{"formula": "(110)-oriented cubic Mn1 Ta1 surface", "sg": "Pm-3m, No. 221", "case": "nonmagnetic calculation", "xc": "PBEsol", "work function [eV]": 4.72}
{"formula": "rhombohedral Mg1 N2 Ta1", "sg": "R-3m, No. 166", "xc": "r2SCAN", "least plasma energy over polarisations [eV]": 2.86, "ratio of the second-greatest to the greatest of the three principal plasma energies": 1, "share of sunlight that a flat surface absorbs [%]": 46, "transmittance of daylight through a film 200 nm thick [%]": 36, "plasmonic quality −ε1/ε2 at 555 nm": 0.00, "reflectance at 555 nm [%]": 17}
{"formula": "rhombohedral Ag1 In3 Te5", "sg": "R3, No. 146", "case": "temperature: 300", "xc": "Boltzmann equation in r2SCAN+rVV10", "mean width of the phonons, as a share of their frequency, at 300 K by the Boltzmann equation in r2SCAN [%]": 22.86}
{"formula": "orthorhombic Os1 Sn2", "sg": "Cmce, No. 64", "xc": "r2SCAN", "density [g/cm³]": 11.33, "energy above competing phases [meV/atom]": 208, "cohesive energy [eV/atom]": 4.67, "states at Fermi level [per eV per atom]": 0.07}